Crystal & Symmetry & Functional & Result \\
\hline
Al2 Fe1 Ni1 Rh2 Ti2 & P-4m2 & DFT-r2SCAN & shear modulus 60.9 GPa; Young's modulus 165 GPa; Poisson ratio 0.35; density 7.35 g/cm³; hydrostatic bulk modulus 184 GPa; universal anisotropy index 6.2 \\
Si1 Ta1 Zr1 & Pnma & DFT-r2SCAN & elastic constant (C11) 286 GPa; elastic constant (C12) 136 GPa; elastic constant (C13) 90.0 GPa; elastic constant (C22) 246 GPa; elastic constant (C23) 110 GPa; elastic constant (C33) 334 GPa \\
Pd4 Pt1 Sn10 & R-3m & DFT-r2SCAN & nearest neighbours (Pd–Sn) 2.78 Å; nearest neighbours (Pt–Sn) 2.81 Å \\
C3 Ga3 Hf4 Ta2 & C2/c & DFT-r2SCAN & states at Fermi level with spin-orbit coupling 0.29 per eV per atom \\